{"formula": "bimolecular gas-phase addition [Ta((CH3)3CN)(N(CH3)2)3] + CH3OH → [Ta((CH3)3CNH)(N(CH3)2)3(CH3O)]", "xc": "transition-state theory with Eckart tunneling on ωB97M-V//ωB97X-D3(BJ)", "remark": "not checked against measurements; may be far slower at low pressure", "log10 P_rxn (per collision, T = 100 °C, high-pressure limit)": -5.9, "log10 P_rxn (per collision, T = 200 °C, high-pressure limit)": -5.8, "log10 P_rxn (per collision, T = 300 °C, high-pressure limit)": -5.7, "log10 P_rxn (per collision, T = 400 °C, high-pressure limit)": -5.6}
{"formula": "reaction CN* → C* + N* on Si-terminated hexagonal MoSi2(10-11)", "xc": "harmonic transition-state theory on optB88-vdW//rev-vdW-DF2", "remark": "the same calculation in rev-vdW-DF2 missed its lab check on barriers; a much lower path may exist", "log10 of the backward rate constant in site⁻¹ s⁻¹ at 300 °C and unit coverages": -4.5}